HISS run on InZnY2 (space group P4/mmm, #123), uniaxial [001] strain of +2.4%, laterally clamped finished: calculated band gap = 0.0 eV
DFT-PBEsol run on Sr2AlNbO6 (strontium aluminum niobate) (space group I4/m, #87) finished: electron band mass = 0.88 m_e
CAM-B3LYP run on Al2PSb (space group R3m, #160) finished: calculated band gap = 3.7 eV
PET-OMAD-S (machine-learned potential) run on GaKS3 (space group Cmc21, #36) finished: heat of formation = -0.4 eV/atom